Task: estimate the r²SCAN and HSE06 result for trigonal IrCaTeO$_6$ (space group P-31c, #163).
Answer: ε$_s$ 10

Q: What does r²SCAN+U and HSE06 give for GdCrTeO6 (space group P-31c)?
A: The ε$_s$ is 13.

Task: estimate the r²SCAN+U and HSE06 result for rhombohedral Rh$_3$FeZn$_2$O$_8$ (space group R-3m, #166).
Answer: ε$_s$ 12

Task: estimate the r²SCAN and r²SCAN+rVV10 result for triclinic Hg$_3$Cs$_2$Ge$_2$S$_8$ (space group P-1, #2).
Answer: ε$_s$ 11

Task: estimate the r²SCAN+U and HSE06 result for rhombohedral MnSO$_3$ (space group R-3, #148).
Answer: ε$_s$ 8

Task: estimate the r²SCAN and r²SCAN+rVV10 result for Ba2TmInSe5 (space group No. 36).
Answer: ε$_s$ 13

Q: What does r²SCAN give for monoclinic AlBa$_2$H$_7$ (space group C2/c, #15)?
A: The ε$_s$ is 11.

Task: estimate the r²SCAN and r²SCAN+rVV10 result for orthorhombic GaBiSr$_2$S$_5$ (space group Cmc2$_1$, #36).
Answer: ε$_s$ 20

Task: estimate the r²SCAN result for monoclinic TiZr$_3$Pb$_4$O$_{12}$ (space group Cm, #8).
Answer: ε$_s$ 54
Experimentally, PbZr0.75Ti0.25O3 (alloy) has a static permittivity of 380 (ceramic, doped with 1 mol% Nb2O5).

Q: What does r²SCAN give for trigonal V$_2$Tl$_4$O$_7$ (space group P-3m1, #164)?
A: The ε$_s$ is 25.

Task: estimate the r²SCAN and r²SCAN+rVV10 result for rhombohedral HfNCl (space group R-3m, #166).
Answer: ε$_s$ 10

Q: What does r²SCAN+U and HSE06 give for LiMoO2 (space group R-3m)?
A: The ε$_s$ is 17.